DFT results

DFT-HSE06 run on C11H17Cl3O4 in P21, no. 4 finished: computed minimum vertical gap between the valence and conduction bands = 5.81 eV, computed band gap with SOC = 5.72 eV
r2SCAN+rVV10 shifted to the HSE06 gap run on Y3CeCs4S8 in R-3m, no. 166 finished: n(E ⊥ c) at 589 nm = 2.08, refractive index along the c axis at 589 nm = 2.03
DFT-r2SCAN run on V5Ti in P-1, no. 2 finished: d ln M/d ln V = 8.82, bulk modulus (K) = 142 GPa
r2SCAN shifted to the HSE06 gap run on Zn2TeS in Cm, no. 8 finished: computed absorption edge offset above Eg = 0.36 eV, direct optical absorption onset E_onset at 10 μm⁻¹ = 3.55 eV, direct absorption coefficient at 589 nm = 0.11 per μm, photovoltaic efficiency limit of a 0.5 μm film from direct optical transitions = 14.4 %